Simulation summary

Q: What does PBEsol give for the (110) SnPbS2 surface [#123] (film 11.8 angstroms in thickness)?
A: The average distance from each atom to its closest neighbor is 2.628 Å, the geometric slab thickness excluding atomic radii is 8.929 Å and the shortest interatomic distance is 2.560 Å.

Task: estimate the PET-OMat-S (machine-learned potential) result for Ni3IrSi4 [#6].
Answer: E_f -0.53 eV atom⁻¹